crystal & symmetry & method & energy relative to the composition-weighted average of Sc$_4$MoAl$_3$ and Ti$_4$MoAl$_3$ in their I4/mmm forms [meV per atom] \\
\hline
Sc7TiMo2Al6 & C2 & HSE06 hybrid DFT & -8.595 \\